Calculated properties

| compound | space group | system | method | remark | result | observed |
|---|---|---|---|---|---|---|
| HfSnSe4 | P-3m1, trigonal | under biaxial strain of +1.6% in the (0001) plane | PBE+D3(BJ) | doubtful: the gap is so narrow that the bands may be inverted | mean electron effective mass 0.38 m_e | - |
| WMo3O12 | Pm, monoclinic | under biaxial strain of -0.75% in the (001) plane | rev-vdW-DF2 | - | hole mass (harmonic mean over directions) 1.785 m_e; energy relative to the unstrained cell 1.272 meV/atom; mean in-plane stress, positive in tension -2.063 GPa | - |
| TaWMo2Se8 | P-6m2, hexagonal | under biaxial strain of -2.4% in the (0001) plane | PBE+D3(BJ) | - | density of states within about 0.4 eV of the Fermi level 0.230 states/eV per atom; energy relative to the unstrained cell 16.95 meV/atom; mean in-plane stress, positive in tension -5.701 GPa | - |
| 24R-SiC | R3m | - | GFN1-xTB (tight binding) | - | mean electron effective mass 0.59 m_e | SiC (alpha, wurtzite, P63mc): electron mass 0.6 m_e (300 K) |
| AlWMo2 | P2/m, monoclinic | - | r²SCAN | - | lattice constant a 2.711 Å; lattice constant b 4.398 Å; lattice constant c 5.313 Å; density 10.77 g/cm³; mean distance to the nearest neighbour 2.668 Å; β of the conventional cell 101.5 ° | - |
| Cd2HgTe3 | C2221 | - | MACE-MPA-0 (machine-learned potential) | - | energy relative to the I-4m2 order -0.280 meV/atom | - |
| Nb4Se3 | R-3m, rhombohedral | - | r²SCAN | doubtful: it includes the strain energy of another functional's geometry | formation energy -0.31 eV/atom | - |
| Rb2InCuCl6 | Fm-3m, cubic | under biaxial strain of -2.4% in the (001) plane | vdW-DF-C09 | - | density of states within about 0.2 eV of the Fermi level 0.070 states/eV per atom | - |